| formula | space group | theory | remark | formation enthalpy [eV/atom] |
|---|---|---|---|---|
| Ba2ZrSnS6 | #31 | LAK | doubtful: it includes the strain energy of another functional's geometry | -1.70 |